Calculated properties

OsTe2 in Pa-3, temperature: 600, bands: hse06, doping: 21 by Boltzmann transport at a constant relaxation time (r2SCAN's bands fitted to HSE06's, without spin-orbit coupling) => peak power factor with holes at 600 K for 10 fs 55.6 μW/(cm K²), peak power factor with holes at 600 K for 10 fs along the best axis 55.6 μW/(cm K²), ratio of the best axis's peak power factor with holes at 600 K to the worst axis's at that doping 1.0
tetragonal Ba2AuP in I4_1/amd by derived from AMSET without the carriers' screening of phonons (r2SCAN's bands fitted to HSE06's, with spin-orbit coupling), and from the phonons' Boltzmann equation (r2SCAN+rVV10) => peak figure of merit with holes at 600 K for the lattice scaled from 300 K 0.6
rhombohedral Ca4Ta3NbN8 in R-3m by PBEsol with the coupling to phonons => Sommerfeld coefficient γ 22.71 mJ/(mol K²)
cubic NiAsTe in P2_13 by DFT (r2SCAN) => bulk modulus 98 GPa
monoclinic CsCdTe2 in P2_1/c by r2SCAN+rVV10 => magnetic moment 0.0 μB/atom
kesterite Ag2ZnSnTe4 by DFT (r2SCAN) => computed band gap 0.4 eV
rhombohedral Ba4PdAs2 in R-3m by r2SCAN+rVV10 => volume 35 Å³/atom
monoclinic LaSbSiO6 in P2_1/c by hybrid DFT (HSE06) => computed band gap 4.7 eV